Computed values

[r2SCAN] V-phase Sc₂AlSi₂, (100) surface, 13.1-Å-thick slab: workfunction = 3.58 eV